DFT results

At the PBEsol level, perovskite BaTiO3:Ca,Hf (4 Ca_Ba + 4 Hf_Ti per 8 f.u.) (one quasi-random cell, stress-free) (remark: not checked against measurements; the perovskite cell's tilts and polarity may come from its cation order) shows a formation energy relative to 0.5 perovskite BaTiO3 + 0.5 perovskite CaHfO3 of 182.9 meV per formula unit.